DFT results

At the LAK on r2SCAN geometries level, an O atom (bonded to 2 Ga and 1 Zn; 3.92 Å from the defect) at an O vacancy (charge +2; the missing O was bonded to 2 Ga and 2 Zn; nearest metals Ga at 2.2 Å, Zn at 2.4 Å, Ga at 2.4 Å, Zn at 2.7 Å and Zn at 2.8 Å) in amorphous gallium zinc oxide with an atomic Ga:Zn ratio of 2:1 (remark: such values missed their lab check; a learned potential made the glass) shows a quadrupole coupling C_Q of ¹⁷O of -2.29 MHz. At the harmonic transition-state theory on optB88-vdW//rev-vdW-DF2 level, H<sub>2</sub>O<sub>2</sub>(ads) → OOH(ads) + H(ads) on Me-amd-precovered (2.5 nm⁻²) Ir(111) (1.61 nm² cell, Me-amd: N,N'-dimethylacetamidinate) (remark: the same calculation in rev-vdW-DF2 missed its lab check on clean surfaces' barriers; an adsorbed state may be short-lived) shows a log10 of the backward rate constant in s⁻¹ (300 °C, per site at unit coverages) of 8.3. At the rev-vdW-DF2 level, the sublimation 1/2 Y2(OtBu)2(C5H5)4(s) → YC14H19O(g) (molecular crystal, space group P21/c, 2 formula units per primitive cell, hypothetical packing copied from the Er analogue) (remark: this method missed its lab check on differences between like compounds) shows a change in zero-point energy on sublimation of -7.6 kJ/mol. At the DFT (PBEsol) level, W segregated to the coincidence interface between Rh(111) and N-terminated wurtzite AlN(000-1) (0.75 nm² of interface per solute atom, surface cell ratio 4:3, relative rotation 30°, residual AlN strain -0.1% / -0.1%) (remark: the same calculation in r2SCAN missed its lab check; an idealized interface, with no sites tried inside the AlN) shows a Rice-Wang change in the work of separation per solute atom (negative if embrittling) (solute on the Rh fracture surface) of -0.08 eV. According to LAK on r2SCAN geometries, an In atom (with a share of the trapped electrons; neighbours O at 2.12, 2.22, 2.30 and 2.40 Å; nearest metal Ga at 2.75 Å; 1.8 Å from the defect) at an O vacancy (charge 0; the missing O was bonded to 1 In, 1 Ga and 1 Zn; nearest metals In at 1.8 Å, Ga at 2.0 Å, Zn at 2.2 Å, In at 3.3 Å and In at 3.5 Å) in amorphous In-Ga-Zn-O (In:Ga:Zn = 2:3:1) (remark: such values missed their lab check, which had only other elements; a learned potential made the glass; includes a lasting rearrangement of the glass) has a quadrupole coupling C_Q of ¹¹⁵In of -350 MHz and a field-gradient asymmetry η of 0.34. At the transition-state theory on RPBE-D3(0) on r2SCAN+rVV10 geometries level, one O atom on free-standing graphene with a six-atom hole (one ring) whose 6 rim atoms each carry one F (remark: not checked against measurements; only between two bound sites, not for getting free; rough, by a factor of ten or more; no tunnelling) shows a log10 of the rate of crossing the barrier through the sheet in s⁻¹ (from where it lands, 25 °C) of -0.6 and a log10 of the rate of crossing the barrier through the sheet in s⁻¹ (from where it lands, 400 °C) of 7.0. According to r2SCAN-D4//ωB97X-D3(BJ), the gas-phase dissociative electron attachment e⁻ + V(O)Et3 → VEt3⁻ (rearranged) + O (remark: not checked against measurements) has a thermochemical threshold energy at 0 K of 6.26 eV. According to r2SCAN meta-GGA, a free-standing 0.62 nm diameter [0001] nanowire of Pt2Al3 (space group P-3m1) (10 atoms per repeat, as Al6Pt4, 300 K, current along the wire) (remark: not checked against measurements) has a ballistic conductance (Fermi level shifted by -0.2 eV) of 2.03 G₀, a ballistic conductance (Fermi level shifted by -0.1 eV) of 1.20 G₀, a ballistic conductance (Fermi level shifted by +0.1 eV) of 0.523 G₀ and a ballistic conductance (Fermi level shifted by +0.2 eV) of 1.10 G₀. According to r2SCAN+rVV10 on rescaled PBEsol geometries, a kink in the step along [001] on the (110) surface of Ta (space group Im-3m) (unreconstructed, from the vicinal (14 7 -1) surface with kinks 11.5 Å apart and terraces 7.0 Å wide) (remark: this method missed its lab check) has a kink formation energy of 307 meV, a mean distance between thermal kinks (estimated at 25 °C for independent kinks) of 26000 nm, a mean distance between thermal kinks (estimated at 200 °C for independent kinks) of 310 nm and a mean distance between thermal kinks (estimated at 400 °C for independent kinks) of 33 nm. According to HSE06-D3(BJ)//r2SCAN+rVV10, the reaction O-Zr(NMe2)3* + OH → O-Zr(NMe2)2(NMeCH2)* + H2O (hydrogen abstraction by a radical; following O-H* + Zr(NMe2)4 → O-Zr(NMe2)3* + HNMe2; the grafted Zr is bonded to one O and one OH of the surface) on silanol-terminated SiO<sub>2</sub>(101) in the α-cristobalite structure, α<sub>OH</sub> = 4.9 OH/nm² (single silanols only) (1.63 nm² simulation cell) (remark: not checked against measurements; the starting surface has a lower form) has a reaction energy (from the separated reactants to the separated products) of -1.32 eV, a reaction energy (from the separated reactants to the adsorbed products, before desorption) of -1.53 eV and a desorption energy of the gaseous product of 0.21 eV. According to r2SCAN ΔSCF on r2SCAN+rVV10 geometries, a C atom (bonded to O and S, and to O of the surface) of intact adsorbed COS on clean (0001) face of Al<sub>2</sub>O<sub>3</sub> in the alpha phase (surface concentration Γ = 0.73 nm⁻²) (remark: not checked against measurements) has an initial-state part of the C 1s shift (relative to C bonded to O and S in gaseous COS) of 0.98 eV. At the HSE06 ΔSCF on r2SCAN+rVV10 geometries level, a Cl atom (in Cl2Si; bonded to Si; one of 2 alike) of reacted SiCl2 (turned into Cl2HOSi (with OH from the slab, on Si)) on OH/H-terminated Si(100)-(2×1) (one of each per dimer, all OH on the same side of the dimer row) (surface concentration Γ = 0.85 nm⁻²) (remark: its lab check passed, but had no case like this; the surface is metastable, as it has a lower form; other products may be lower) shows a core-level Cl 2p3/2 binding energy (from the vacuum level of the adsorbate-free surface, calibrated to one measured line) of 204.17 eV.